Calculated properties

HfSnSe2Te2 in P-3m1, neutral Sn-on-Se antisite, 24-atom cell
functional: rev-vdW-DF2
density of states within about 0.4 eV of the Fermi energy: 0.313 states/eV per atom

Sc3Pt2Ag3 in P31m, neutral Ag-on-Pt antisite defect, 24-atom simulation cell
functional: r2SCAN+SOC
density of states within about 0.4 eV of the Fermi energy: 0.557 states/eV per atom

ScNi9In2 in C2/m, Pb dopant on an In site, substitution level 1/6
functional: PBEsol
density of states within about 0.4 eV of the Fermi energy: 1.144 states/eV per atom
DOS spin polarization near EF: -17.59 %
net spin magnetisation per cell: 5.678 μ_B
maximum local spin moment: 0.280 μ_B

ZnGeH6 in R-3, Cu dopant on a Zn site, substitution level 1/4
functional: SCAN
density of states within about 0.4 eV of the Fermi energy: 0.087 states/eV per atom

SrRh2SiGe in I4mm
functional: AM05
density of states within about 0.4 eV of the Fermi energy: 0.367 states/eV per atom

Sc12GaAl3 in P4/mmm, neutral vacant Sc site (site 3 of 5), 32-atom simulation cell
functional: HSE06
density of states within about 0.4 eV of the Fermi energy: 1.020 states/eV per atom

Sc4RuPd3 in P4/mmm
functional: HISS
density of states within about 0.4 eV of the Fermi energy: 0.406 states/eV per atom

TaMo3Se2S4Te2 in Cm
functional: rVV10
density of states within about 0.4 eV of the Fermi energy: 0.332 states/eV per atom
mixing enthalpy with respect to Cm TaMo3Se6Te2 and Cm TaMo3S6Te2: -8.367 meV atom⁻¹

ZrNbAlC in P-3m1, Si substituting for Al, 1 in 8
functional: rev-vdW-DF2
density of states within about 0.4 eV of the Fermi energy: 0.380 states/eV per atom

Nb5W4Al in P4/mmm, neutral vacant Nb site (next to 4 Al, 6 Nb and 4 W), 40-atom simulation cell
functional: optPBE-vdW
density of states within about 0.4 eV of the Fermi energy: 0.706 states/eV per atom

CuAuAg7 in P312
functional: PBEsol
density of states within about 0.4 eV of the Fermi energy: 0.251 states/eV per atom
Voigt–Reuss–Hill shear modulus: 33.32 GPa
isotropic Young's modulus in the Voigt–Reuss–Hill (VRH) scheme: 92.05 GPa
highest Γ-point phonon frequency of the simulation cell: 169.7 1/cm
mixing enthalpy with respect to P-31m Au2Ag7 and P-31m Cu2Ag7: -6.811 meV atom⁻¹
νH: 0.381

HfZrAu2 in P4mm, neutral vacant Hf site, 32-atom simulation cell
functional: vdW-DF3-opt2
density of states within about 0.4 eV of the Fermi energy: 0.617 states/eV per atom

W2Ti3V3Si8 in Pmm2, Zr substituting for W (next to 6 Si, 2 Ti and 4 W), 1 in 4
functional: PBEsol
density of states within about 0.4 eV of the Fermi energy: 0.580 states/eV per atom

CoNi3Al4 in Pmmm, Li dopant on a Ni site (site 2 of 2), substitution level 1/12
functional: r²SCAN
remark: doubtful: the cells may be in different spin or electronic states, so their differences needn't come from the stated change
density of states within about 0.4 eV of the Fermi energy: 0.395 states/eV per atom
net spin magnetisation per cell: 4.175 μ_B

TaCo2Cu in Fm-3m
functional: r²SCAN
density of states within about 0.4 eV of the Fermi energy: 0.441 states/eV per atom

Mg3RuO6 in R-3, Os substituting for Ru (site 2 of 2), 1 in 4
functional: r²SCAN
density of states within about 0.4 eV of the Fermi energy: 0.207 states/eV per atom
DOS spin polarization near EF: 91.18 %
net spin magnetisation per cell: 8 μ_B
maximum local spin moment: 1.665 μ_B

ZnC in P-3m1
functional: r2SCAN+D3(BJ)
density of states within about 0.4 eV of the Fermi energy: 0.128 states/eV per atom

La2Y2Zn3Ga in R3m
functional: WC
density of states within about 0.4 eV of the Fermi energy: 0.928 states/eV per atom

PtPd6Ag in Fm-3m
functional: vdW-DF-C09
density of states within about 0.4 eV of the Fermi energy: 1.348 states/eV per atom

Sc2CuSi3 in Fmmm, Zn dopant on a Cu site, substitution level 1/6
functional: r2SCAN+SOC
density of states within about 0.4 eV of the Fermi energy: 0.309 states/eV per atom

HfZrTi2N4 in P4/mmm, neutral N vacancy (next to 4 Hf and 2 Ti), 32-atom cell
functional: PBEsol
density of states within about 0.4 eV of the Fermi energy: 0.427 states/eV per atom

SnSi5C2Ge4 in P1, neutral Si vacancy (site 3 of 5), 24-atom cell
functional: LDA
density of states within about 0.4 eV of the Fermi energy: 0.172 states/eV per atom

Pt3In2 in P63/mmc, Ge dopant on an In site (site 1 of 3), substitution level 1/16
functional: r2SCAN+SOC
density of states within about 0.4 eV of the Fermi energy: 0.232 states/eV per atom

NaCl-type scandium monosulphide, Ba dopant on a Sc site, substitution level 1/16
functional: HSE06
density of states within about 0.4 eV of the Fermi energy: 0.436 states/eV per atom